Computed values

## Ba3MgO in Pm-3m
SevenNet-0 (machine-learned potential) results
average volume per atom: 36.0 Å³ per atom

## MoPt2 in #71, (100)-oriented surface, 6.9 Å thick film
DFT (PBEsol) results
mean density of states in a window of roughly ±0.2 eV centred on EF: 1.107 states/eV per atom